Compound  Case  Functional  Remark  Change in adsorption energy from the clean surface (positive if weaker) [eV]
Mo((CH3)3CN)2(N(CH3)2)2 adsorbed on Mo(321) precovered with 7.8 O per nm²  slab cell with a surface area of 1.67 nm²  RPBE//rev-vdW-DF2  the same calculation in rev-vdW-DF2 missed its lab check on clean surfaces; the layer rearranges into a higher form than its reference, and a lower one may exist; it may split as it lands; an adsorbed state may be short-lived  2.29
C2H5 adsorbed on Ru(0001) precovered with 1.3 hfac per nm²  1.59 nm² cell, hfac: hexafluoroacetylacetonate  rev-vdW-DF2  this method missed its lab check on clean surfaces; the clean surface's cell may differ in width  -0.15